Computed values

ωB97M-V//ωB97X-D3(BJ) run on dissociative electron capture by gaseous CFI2 to give CFI + I⁻ (remark: not checked against measurements) finished: thermodynamic threshold (T = 0 K) = -1.59 eV
PBE0-D3(BJ)//ωB97X-D3(BJ) run on gas-phase dissociative ionization e⁻ + Zn(acac) → Zn + acac⁺ (rearranged) + 2 e⁻, acac: acetylacetonato (remark: not checked against measurements) finished: thermodynamic threshold (T = 0 K) = 10.08 eV
CCSD(T)//ωB97X-D3(BJ) run on gas-phase dissociative electron attachment e⁻ + nPrSH → CH3CH2CH2S + H⁻, parent molecule: 1-propanethiol (remark: not checked against measurements) finished: thermodynamic threshold (T = 0 K) = 2.95 eV
PBE0-D3(BJ)//ωB97X-D3(BJ) run on gas-phase electron-impact dissociative ionization TaCl5(CO) + e⁻ → CO⁺ + TaCl5 + 2e⁻ (remark: not checked against measurements) finished: thermodynamic threshold (T = 0 K) = 14.43 eV
PBE0-D3(BJ)//ωB97X-D3(BJ) run on gas-phase ion-pair process e⁻ + Ge(SH)4 → Ge(SH)3⁺ + SH⁻ + e⁻ (remark: not checked against measurements) finished: thermodynamic threshold (T = 0 K) = 7.87 eV
ωB97M-V//ωB97X-D3(BJ) run on gas-phase dissociative ionization e⁻ + Al(vinyl)Cl2 → AlCl2 + C2H3⁺ + 2 e⁻ (remark: not checked against measurements) finished: thermodynamic threshold (T = 0 K) = 12.46 eV
r2SCAN-D4//ωB97X-D3(BJ) run on IrHCl⁻ formation by electron attachment to gas-phase IrH2Cl with loss of a neutral hydrogen atom (remark: not checked against measurements; includes a large, rough spin-orbit shift) finished: thermodynamic threshold (T = 0 K) = 0.50 eV
r2SCAN-D4//ωB97X-D3(BJ) run on reaction B(NH2)(g) + e⁻ → B(g) + NH2⁺(g) + 2e⁻ (remark: not checked against measurements) finished: thermodynamic threshold (T = 0 K) = 16.51 eV
r2SCAN-D4//ωB97X-D3(BJ) run on dissociative electron ionization of gaseous Sn(allyl) to the allyl cation, a neutral tin atom and 2 electrons (remark: not checked against measurements; an atom's spin-orbit lowering may be too small) finished: thermodynamic threshold (T = 0 K) = 10.31 eV
CCSD(T)//ωB97X-D3(BJ) run on the gas-phase dissociative ionization e⁻ + InMeEt → InEt + CH3⁺ + 2 e⁻ (remark: not checked against measurements) finished: thermodynamic threshold (T = 0 K) = 10.89 eV
ωB97M-V//ωB97X-D3(BJ) run on gas-phase DEA channel Ta(GeH3)Cl4 + e⁻ → TaCl4 + GeH3⁻ (remark: not checked against measurements) finished: thermodynamic threshold (T = 0 K) = 0.06 eV
B2GP-PLYP-D3(BJ)//ωB97X-D3(BJ) run on gas-phase dissociative electron attachment e⁻ + SnCl2(NMe2) → SnCl(NMe2)⁻ + Cl (remark: not checked against measurements) finished: thermodynamic threshold (T = 0 K) = 1.31 eV
PBE0-D3(BJ)//ωB97X-D3(BJ) run on gas-phase dissociative ionization e⁻ + GaMe2(PH3) → GaMe(PH3)⁺ + CH3 + 2 e⁻ (remark: not checked against measurements) finished: thermodynamic threshold (T = 0 K) = 8.46 eV
r2SCAN-D4//ωB97X-D3(BJ) run on the gas-phase dissociative ionization e⁻ + CH3CHF → CH3CH⁺ (rearranged) + F + 2 e⁻, parent molecule: 1-fluoroethyl radical (remark: not checked against measurements) finished: thermodynamic threshold (T = 0 K) = 12.61 eV
CCSD(T)//ωB97X-D3(BJ) run on gas-phase DEA channel ScH2(OH) + e⁻ → ScH2 + OH⁻ (remark: not checked against measurements) finished: thermodynamic threshold (T = 0 K) = 4.07 eV
r2SCAN-D4//ωB97X-D3(BJ) run on PO⁻ formation by electron attachment to gas-phase PO2 with loss of a neutral oxygen atom (remark: not checked against measurements) finished: thermodynamic threshold (T = 0 K) = 4.12 eV
ωB97M-V//ωB97X-D3(BJ) run on the gas-phase dissociative ionization e⁻ + SnMe(NMe2)2 → SnMe(NMe2) + NMe2⁺ + 2 e⁻ (remark: not checked against measurements; a ground state's spin is unsure; the ion is taken intact, though it has a lower isomer) finished: thermodynamic threshold (T = 0 K) = 9.83 eV
r2SCAN-D4//ωB97X-D3(BJ) run on gas-phase ion-pair formation e⁻ + SiH3(CH2SiMe3) → SiH3⁻ + CH2SiMe3⁺ (rearranged) + e⁻ (remark: not checked against measurements) finished: thermodynamic threshold (T = 0 K) = 8.73 eV
r2SCAN-D4//ωB97X-D3(BJ) run on gas-phase dissociative electron attachment e⁻ + SnCl2(OtBu) → SnCl(OtBu) + Cl⁻ (remark: not checked against measurements) finished: thermodynamic threshold (T = 0 K) = -1.51 eV
PBE0-D3(BJ)//ωB97X-D3(BJ) run on the gas-phase dissociative electron attachment e⁻ + SiHF2Cl → SiF2Cl + H⁻ (remark: not checked against measurements) finished: thermodynamic threshold (T = 0 K) = 3.33 eV
ωB97M-V//ωB97X-D3(BJ) run on gas-phase dissociative ionization e⁻ + Si2H5(NiPr2) → SiH3SiHN(CH(CH3)2)2 + H⁺ + 2 e⁻, parent molecule: (diisopropylamino)disilane (remark: not checked against measurements) finished: thermodynamic threshold (T = 0 K) = 17.09 eV
ωB97M-V//ωB97X-D3(BJ) run on gas-phase reaction e + WCl4(OH) → WCl3(OH) + Cl⁺ + 2e (remark: not checked against measurements) finished: thermodynamic threshold (T = 0 K) = 16.07 eV
B2GP-PLYP-D3(BJ)//ωB97X-D3(BJ) run on the gas-phase dissociative ionization e⁻ + P(OMe) → P⁺ + OCH3 + 2 e⁻ (remark: not checked against measurements) finished: thermodynamic threshold (T = 0 K) = 13.62 eV
r2SCAN-D4//ωB97X-D3(BJ) run on the gas-phase dissociative ionization e⁻ + Ga(SH) → Ga⁺ + SH + 2 e⁻ (remark: not checked against measurements) finished: thermodynamic threshold (T = 0 K) = 9.72 eV